Simulation summary

Within HSE06, the (112̄0) facet of rhombohedral InYSe₂ (R3m) (8.1 Å film) is found to have an ionization potential of 4.9 eV.
The (100) facet of tetragonal Al₄GaAs₃Sb₂ (I4̄m2) (4.2 Å film) was studied in PBEsol, where its ionization potential equals 5.1 eV.
The (112̄0) facet of hexagonal AuSrP (P6₃/mmc) (8.6 Å film) was studied in r2SCAN, where its ionization potential equals 3.6 eV.
An isolated sheet of monoclinic HPbOI (C2/m) (2 layers) was studied in r2SCAN+rVV10, where its ionization potential equals 6.0 eV.
Within PBEsol, the (112̄0) facet of rhombohedral HoLiSe₂ (R3̄m) (4.0 Å film) is found to have an ionization potential of 5.3 eV.
An isolated sheet of rhombohedral SnMgSi₂O₆ (R3) (2 layers) was studied in r2SCAN+D3(BJ) (remark: doubtful), where its ionization potential equals 3.8 eV.
The (100) surface of Zn2AlNO2 (Cmc21) (4.7 Å film) was studied in r2SCAN, where its ionization potential equals 5.6 eV.
Within r2SCAN+rVV10, an isolated sheet of monoclinic TiGeTe₆ (C2/m) (2 layers) is found to have an ionization potential of 4.9 eV.
Within HSEsol+SOC, the (100) facet of orthorhombic Ga₂BAs₂Sb (Imm2) (3.9 Å film) is found to have an ionization potential of 5.6 eV.
Within PBEsol, the (001) facet of monoclinic Zn₂SiF₈ (C2/m) (8.5 Å film) is found to have an ionization potential of 8.5 eV.
The (11-20) surface of SrCaCu2As2 (P-3m1) (4.2 Å film) was studied in PBEsol, where its ionization potential equals 3.7 eV.
The (10-11) surface of In2Te3 (R-3c) (12.2 Å film) was studied in vdW-DF, where its ionization potential equals 5.1 eV.
Within r2SCAN, the (010) surface of cotunnite-type MnF2 (Pnma) (10.5 Å film) (remark: not the ground state) is found to have an ionization potential of 5.9 eV.
Within PBEsol, the (001) facet of monoclinic GaAgOS (P2₁/c) (8.7 Å film) is found to have an ionization potential of 6.2 eV.
Within optPBE-vdW, the (100) surface of CdZn4O5 (I-4) (11.0 Å film) is found to have an ionization potential of 6.1 eV.
Within HSE12s, the (010) facet of orthorhombic Cu₂Cs₂SSe (Amm2) (10.7 Å film) is found to have an ionization potential of 3.2 eV.
Within HSE06, the (112̄0) facet of rhombohedral CuRbCs₄Sb₂ (R3̄m) (12.7 Å film) is found to have an ionization potential of 2.2 eV.
Within r2SCAN+D3(BJ)-ATM, As substituting for Sb (5-fold site) in a sheet of InSb2S4F (1 in 8) (remark: doubtful) is found to have an ionization potential of 6.2 eV.
The (101) facet of tetragonal Sr₂SbBr (I4₁/amd) (5.8 Å film) was studied in r2SCAN+D4+SOC, where its ionization potential equals 3.1 eV.
Within r2SCAN+D4, the (100) facet of orthorhombic CuFrO (Cmcm) (12.2 Å film) is found to have an ionization potential of 2.1 eV.
Within r2SCAN-L, the (001) surface of BaH4O2Br2 (C2/c) (15.2 Å film) is found to have an ionization potential of 6.5 eV.
The (001) facet of monoclinic HgNa₂F₄ (C2/m) (15.3 Å film) was studied in vdW-DF3-opt2, where its ionization potential equals 6.7 eV.
The (001) surface of KCuS (Pnma) (9.3 Å film) was studied in PBEsol, where its ionization potential equals 3.6 eV.
The (100) surface of In2GaAsSb2 (I-4m2) (4.4 Å film) was studied in mBEEF, where its ionization potential equals 5.1 eV.